Computed values

We ran r²SCAN on MgInAlTe₄ (I-4, No. 82) and found that its density is 4.607 g/cm³, its mean distance to the nearest neighbour is 2.685 Å, its lattice constant a is 6.368 Å, its lattice constant c is 12.03 Å and its mean distance from the Mg site to its 4 nearest neighbours is 2.810 Å.
We ran vdW-DF3-opt2 on Hf3Si3N8 (R-3m) and found that its formation energy is -1.2 eV per atom.
We ran PBEsol on ZrNi₆Al (P4/mmm, No. 123) and found that its formation energy is -0.5 eV per atom.
We ran PBEsol on Ga4S4TeSe (Imm2) (remark: doubtful) and found that its hole mass (harmonic mean over directions) is 1.893 m_e.